Calculations on Ca₄TeSI₂ [P2/m, no. 10] (at the lattice parameters of Ba₄TeSI₂) with r²SCAN yield a min. optical phonon freq. at Γ (imag. as negative) of -58.95 cm-1.

With r2SCAN-L, we obtain for Al₄RhCu₃ [Im-3m, no. 229] an E_form of -0.42 eV atom⁻¹.

Calculations on TaHf₃O [Pm-3m, no. 221] with HSE06 yield a density of states within about 0.2 eV of the Fermi energy of 0.342 states/eV per atom, a VRH shear modulus G of 97.38 GPa, a Hill-averaged Young's modulus of 245.8 GPa, an elastic stiffness coefficient c11 of 254.1 GPa, an elastic stiffness coefficient c12 of 131.1 GPa and an elastic stiffness coefficient c44 of 132.5 GPa.

With PBEsol, we obtain for Au2InO4 [I41/a] (remark: doubtful: the cell is unstable against strain in DFT) an elastic stiffness coefficient c11 of 182.7 GPa, an elastic stiffness coefficient c12 of 169.1 GPa, an elastic stiffness coefficient c13 of 95.54 GPa, an elastic stiffness coefficient c33 of 180.7 GPa and an elastic stiffness coefficient c44 of 10.21 GPa.